Simulation summary

Within PBE, Ca6AuGa (space group C2/m) is found to have a mean distance d_avg of the 10 nearest atoms from the Ga site of 3.370 Å.